Simulation summary

| Formula | Space group | System | Method | Remark | Result |
|---|---|---|---|---|---|
| Nb₂Si₃C₅ | P3m1 | - | SCAN | doubtful: it includes the strain energy of another functional's geometry | formation energy from the elements 0.00 eV/atom |
| ordered ZnSe₀.₂₅Te₀.₇₅ | Pmm2 | - | r2SCAN | - | lowest optical-branch frequency at the BZ center (negative for an imaginary mode) 51.22 cm^-1; directionally averaged lattice thermal conductivity κL at 300 K 11.15 W m⁻¹ K⁻¹; average lattice thermal conductivity of the isotopically pure crystal at 300 K 11.56 W m⁻¹ K⁻¹ |
| ordered GaSe₀.₅S₀.₅ | P2/m | - | BLYP+D3(BJ) | - | calculated band gap 0.67 eV |
| BaSiF₆ | R-3m | +3% [0001] uniaxial strain, lateral dimensions fixed | LDA | without LO-TO splitting | highest phonon wavenumber at q = 0 (without LO–TO splitting) 720 cm^-1 |